Calculated properties

| Crystal | Space group | Case | Theory | Remark | Result |
|---|---|---|---|---|---|
| trigonal S$_{2}$Se$_{4}$SnTi$_{2}$ | #156 | - | r²SCAN+rVV10 | - | DOS within ~0.2 eV of E$_{F}$ 0.105 states/eV per atom |
| tetragonal Br$_{4}$Cl$_{2}$Cs$_{2}$S | #139 | - | PET-OMat-S+D3(BJ) (machine-learned potential) | - | atomic volume 32.7 Å³ per atom |
| hexagonal B$_{2}$GaGeHf$_{4}$ | #187 | - | r²SCAN | - | crystal density 10.56 g/cm³; average nearest-neighbor distance ⟨d$_{NN}$⟩ 2.492 Å; a 3.393 Å; c-axis length 13.85 Å; mean B-site bond distance (CN = 6) 2.350 Å |
| Nb5WCo4 | P4/mmm | +1.5% uniaxial strain along [001], other dimensions held | optB86b-vdW | - | DOS within ~0.2 eV of E$_{F}$ 1.192 states/eV per atom |
| Sc2InGaN4 | Imm2 | - | r²SCAN | - | enthalpy of formation -1.08 eV per atom |
| tetragonal B$_{2}$CRh$_{2}$Y | #139 | - | HSE12 | - | calculated bandgap 0.00 eV |
| tetragonal NbPt$_{6}$Sn | #123 | - | PET-OMat-S (machine-learned potential) | - | lowest q = 0 optical phonon frequency ν$_{opt}$ (minus sign if imaginary) 55.75 cm^-1 |
| cubic CGa$_{2}$Mn$_{6}$ | #225 | - | PET-OMat-S (machine-learned potential) | - | lowest q = 0 optical phonon frequency ν$_{opt}$ (minus sign if imaginary) 145.3 cm^-1 |
| trigonal IrMoO$_{6}$Ru | #164 | ordering with P-3m1 symmetry, 33% of pairs unlike | LDA | not the ground state; doubtful: it includes the strain energy of another functional's geometry | total energy with respect to the P3m1-ordered phase 2.820 meV atom⁻¹ |
| rhombohedral Sb$_{2}$SrV | #166 | - | rVV10 | - | calculated bandgap 0.00 eV |
| tetragonal CoIrSi$_{2}$Sr$_{2}$ | #115 | - | PBEsol | - | enthalpy of formation -0.63 eV per atom |
| rhombohedral ordered Mg$_{0.25}$Hg$_{0.75}$S | #160 | (11-20) in-plane biaxial strain of +3% | LDA | - | strain energy per atom 10.41 meV atom⁻¹; mean in-plane stress (negative in compression) 2.355 GPa |